DFT results

| formula | space group | system | theory | remark | result |
|---|---|---|---|---|---|
| ordered AlP₀.₅As₀.₅ | R3m | neutral As-on-P antisite (As_{P}), 28-atom cell | GGA-PBE | - | mean outward shift of the defect site's first shell of neighbours 0.066 Å; largest shift of a host atom 0.068 Å |
| Al5GaN6 | - | (10-10) film, about 9 Å thick ({11-20} on the underlying hexagonal axes) | optB88-vdW | - | ionization energy 6.01 eV |
| Nb1 S2 Se6 W3 | P3m1 | Br replacing Se (Br_{Se}) (site 1 of 6), 1 in 18 | r²SCAN+D3(BJ) | - | density of states within about 0.4 eV of the Fermi level 0.287 states/eV per atom |
| InAlN2 | I-42d | Sn substituting for In, under +1.2% of biaxial strain in the (001) plane (on the ordered crystal's own axes), 1 in 8 | DFT-LDA | doubtful: it includes the strain energy of another functional's geometry | substitution energy 1.18 eV |